Computed values

With r2SCAN, we obtain for an O atom (bonded to 3 Ga; 2.77 Å from the defect) at an O vacancy (charge +2; the missing O was bonded to 1 In and 2 Ga; nearest metals Ga at 2.1 Å, In at 2.2 Å, Ga at 2.4 Å, Zn at 3.0 Å and Ga at 3.0 Å) in amorphous InGaZnO4 generated with a cooling rate of 270 K/ps (remark: not checked against measurements; a learned potential made the glass; includes a lasting rearrangement of the glass; without the cell's charged background, about 0.2 eV higher per unit of positive charge; with the core hole its sign may differ) an O 1s binding energy shift in the initial-state approximation, relative to the O mean in the pristine film of 0.48 eV and an initial-state contribution to the O 1s binding energy shift, referenced to the same atom with no defect present of 0.14 eV.